Simulation summary

LDA gives EuIrSn₂ in Cmcm a heat of formation of -0.67 eV/atom.
r2SCAN gives Ca₃Ni₂Pb₁₂ in I4/mmm a heat of formation of -0.22 eV/atom.
r2SCAN gives ordered Zr₀.₅Ti₀.₅As in P6₃mc a heat of formation of -1.19 eV/atom.
HSE06 gives LiCaBi in Pnma a heat of formation of -0.93 eV/atom.
r2SCAN predicts that Hf2Co3NiSi4 in P-4m2 (no spin) has a heat of formation of -0.70 eV/atom.
PBE predicts that Mn₂CoGa in P4/mmm has a heat of formation of -0.06 eV/atom.
r2SCAN predicts that Mg₅N₃Br in P6̄m2 has a heat of formation of -0.93 eV/atom.
r2SCAN+rVV10 predicts that ordered K₀.₅Na₀.₅CuO₂ in Pmmn has a heat of formation of -1.16 eV/atom.